{"compound": "DyScCuAg3", "space_group": "P4mm", "method": "PBEsol, quasi-harmonic to first order", "mean linear thermal expansion from 300 to 1000 K by PBEsol [10⁻⁶/K]": 14.5, "mean linear thermal expansion at 300 K by PBEsol [10⁻⁶/K]": 14.1, "mean Grüneisen parameter at 300 K by PBEsol": 1.85, "thermal pressure coefficient at 300 K by PBEsol [MPa/K]": 4.07}
{"compound": "ErO2Rb", "space_group": "R-3m", "method": "PBEsol, quasi-harmonic to first order", "mean linear thermal expansion from 300 to 1000 K by PBEsol [10⁻⁶/K]": 14.1, "mean linear thermal expansion at 300 K by PBEsol [10⁻⁶/K]": 13.1, "mean Grüneisen parameter at 300 K by PBEsol": 1.58}
{"compound": "AsSb3Zr5", "space_group": "P6_3/mcm", "method": "PBEsol, quasi-harmonic to first order", "mean linear thermal expansion from 300 to 1000 K by PBEsol [10⁻⁶/K]": 10.9, "mean linear thermal expansion at 300 K by PBEsol [10⁻⁶/K]": 10.4, "mean Grüneisen parameter at 300 K by PBEsol": 1.95, "thermal pressure coefficient at 300 K by PBEsol [MPa/K]": 3.78}
{"compound": "Ba2Cu3P4", "space_group": "Ibam", "method": "PBEsol, quasi-harmonic to first order", "mean linear thermal expansion from 300 to 1000 K by PBEsol [10⁻⁶/K]": 16.1, "mean linear thermal expansion at 300 K by PBEsol [10⁻⁶/K]": 15.3, "mean Grüneisen parameter at 300 K by PBEsol": 1.74, "thermal pressure coefficient at 300 K by PBEsol [MPa/K]": 3.52}
{"compound": "HfTi2N", "space_group": "Cmmm", "method": "PBEsol, quasi-harmonic to first order", "mean linear thermal expansion from 300 to 1000 K by PBEsol [10⁻⁶/K]": 6.7, "mean linear thermal expansion at 300 K by PBEsol [10⁻⁶/K]": 5.9, "mean Grüneisen parameter at 300 K by PBEsol": 1.14}
{"compound": "DyHg2Pm", "space_group": "Fm-3m", "method": "PBEsol, quasi-harmonic to first order", "mean linear thermal expansion from 300 to 1000 K by PBEsol [10⁻⁶/K]": 13.6, "mean linear thermal expansion at 300 K by PBEsol [10⁻⁶/K]": 13.5, "mean Grüneisen parameter at 300 K by PBEsol": 1.68, "thermal pressure coefficient at 300 K by PBEsol [MPa/K]": 2.81}
{"compound": "NbSbSi", "space_group": "P4/nmm", "method": "PBEsol, quasi-harmonic to first order", "mean linear thermal expansion from 300 to 1000 K by PBEsol [10⁻⁶/K]": 8.4, "mean linear thermal expansion at 300 K by PBEsol [10⁻⁶/K]": 7.8, "mean Grüneisen parameter at 300 K by PBEsol": 1.61}
{"compound": "Al3Mo2Zn9", "space_group": "P-3m1", "method": "PBEsol, quasi-harmonic to first order", "mean linear thermal expansion from 300 to 1000 K by PBEsol [10⁻⁶/K]": 12.1, "mean linear thermal expansion at 300 K by PBEsol [10⁻⁶/K]": 11.5, "mean Grüneisen parameter at 300 K by PBEsol": 1.55, "thermal pressure coefficient at 300 K by PBEsol [MPa/K]": 3.83}